formula	symmetry	theory	total magnetic moment per atom [μB per atom]
K₂Au₂NpSe₄	C2/m, monoclinic	r2SCAN+rVV10	0.00
Rb2MoCl2F4	C2/m	r2SCAN+U	0.00
V₃GaN	Cmcm, orthorhombic	r2SCAN	0.00
K₃USe₄	P2/c, monoclinic	r2SCAN+rVV10	0.00
BaCrS₃	Pnma, orthorhombic	r2SCAN	0.00
Y₂CoIr₄P₃	P4̄m2, tetragonal	r2SCAN	0.00
KPaVO₅	C2/c, monoclinic	r2SCAN	0.12
CoRu3Ir12	P4/mmm	r2SCAN	0.00
Ba4Nb2TcO12	R3m	r2SCAN	0.05
Sr₂NiWO₆	C2/m, monoclinic	r2SCAN+U	0.00
Sc₅ZrIn₂	Pbam, orthorhombic	r2SCAN	0.55
NaYMnWO₆	P2₁, monoclinic	r2SCAN+U	0.00